First-principles data

orthorhombic Cd1 Ge2 Pd1 Y1 (F222, #22) / r2SCAN / cell parameter a: 5.885 Å / lattice constant b: 5.893 Å / lattice parameter c: 11.21 Å / theoretical density: 7.740 g/cm3 / mean NN distance: 2.646 Å / Cd–neighbour distance averaged over the 8 closest atoms: 2.786 Å
trigonal Al1 Cu1 Se2 (P3m1, #156) / r2SCAN / cell parameter a: 3.947 Å / lattice parameter c: 6.486 Å / theoretical density: 4.714 g/cm3 / mean NN distance: 2.364 Å / Se–neighbour distance averaged over the 4 closest atoms: 2.428 Å [experimental value: Al1 Cu1 Se2 (chalcopyrite, I-42d): density = 4.7 g/cm³]
orthorhombic Ga1 O1 (Imm2, #44), -1% [010] uniaxial strain / r2SCAN / cell parameter a: 3.082 Å / lattice constant b: 8.069 Å / lattice parameter c: 4.888 Å / theoretical density: 4.683 g/cm3 / mean NN distance: 1.891 Å / shortest O nearest-neighbour distance: 1.891 Å
Ca6ZrSe8 (Fm-3m), at 4 GPa / r2SCAN / cell parameter a: 11.49 Å / theoretical density: 4.219 g/cm3 / mean NN distance: 2.800 Å / shortest Zr nearest-neighbour distance: 2.716 Å / longest Zr bond length in the first coordination shell: 2.716 Å / volume strain εV: -7.181 %
trigonal Al3 As1 N1 P1 (P3m1, #156), under an applied pressure of 8 GPa / r2SCAN / cell parameter a: 3.566 Å / lattice parameter c: 8.922 Å / theoretical density: 3.394 g/cm3 / mean NN distance: 2.105 Å / shortest P nearest-neighbour distance: 2.246 Å / longest P bond length in the first coordination shell: 2.294 Å
Ba2AsI (R-3m) / HSE06 / cell parameter a: 4.838 Å / lattice parameter c: 25.01 Å / theoretical density: 4.682 g/cm3 / mean NN distance: 3.382 Å / Ba–neighbour distance averaged over the 3 closest atoms: 3.264 Å
orthorhombic As1 Ba4 Br5 (Immm, #71) / HSE06 / cell parameter a: 4.924 Å / lattice constant b: 8.927 Å / lattice parameter c: 18.62 Å / theoretical density: 4.155 g/cm3 / mean NN distance: 3.260 Å / Br–neighbour distance averaged over the 4 closest atoms: 3.347 Å
monoclinic O2 Sr1 (C2/c, #15) / HSE06 / cell parameter a: 7.145 Å / lattice constant b: 3.866 Å / lattice parameter c: 7.429 Å / theoretical density: 4.372 g/cm3 / mean NN distance: 1.826 Å / angle between the a and c axes of the conventional cell: 117.7 deg [experimental value: O2 Sr1 (tetragonal, I4/mmm): density = 4.78 g/cm³ (298 K)]
monoclinic Ag2 Ba1 S1 Si1 Te3 (Cm, #8) / HSE06 / cell parameter a: 9.306 Å / lattice constant b: 10.35 Å / lattice parameter c: 6.719 Å / theoretical density: 5.389 g/cm3 / mean NN distance: 2.531 Å / angle between the a and c axes of the conventional cell: 130.7 deg
monoclinic As2 Cr1 (C2/m, #12), +4.5% [001] uniaxial strain / r2SCAN / cell parameter a: 8.925 Å / lattice constant b: 3.162 Å / lattice parameter c: 7.731 Å / theoretical density: 7.197 g/cm3 / mean NN distance: 2.456 Å / shortest Cr nearest-neighbour distance: 2.451 Å
Si3CSn2 (Imm2), -1.5% biaxial strain in the (100) plane / r2SCAN / cell parameter a: 3.844 Å / lattice constant b: 3.855 Å / lattice parameter c: 16.40 Å / theoretical density: 4.560 g/cm3 / mean NN distance: 2.302 Å / shortest C nearest-neighbour distance: 2.113 Å
trigonal Br6 Pb1 Rb1 Tl1 (P312, #149) / r2SCAN / cell parameter a: 7.578 Å / lattice parameter c: 7.324 Å / theoretical density: 4.451 g/cm3 / mean NN distance: 2.884 Å
tetragonal Ga3 In1 P2 Sb2 (P-4m2, #115), biaxial ε∥ = -1%, (001) plane / HSE06 / cell parameter a: 4.138 Å / lattice parameter c: 11.93 Å / theoretical density: 5.117 g/cm3 / mean NN distance: 2.514 Å / shortest P nearest-neighbour distance: 2.433 Å / longest P bond length in the first coordination shell: 2.557 Å
VF2Cl2 (P2/c), at 3 GPa / r²SCAN+D3(BJ) / cell parameter a: 4.788 Å / lattice parameter c: 4.763 Å / theoretical density: 3.219 g/cm3 / mean NN distance: 1.975 Å / volume strain εV: -14.66 %
LaInO3 (P63/mmc) / r2SCAN / cell parameter a: 3.837 Å / lattice parameter c: 12.32 Å / theoretical density: 6.382 g/cm3 / mean NN distance: 2.173 Å / shortest La nearest-neighbour distance: 2.433 Å / longest La bond length in the first coordination shell: 2.433 Å
rhombohedral H2 Hf1 Se1 (R3m, #160) / HSE06 / cell parameter a: 3.473 Å / lattice parameter c: 13.69 Å / theoretical density: 9.037 g/cm3 / mean NN distance: 2.166 Å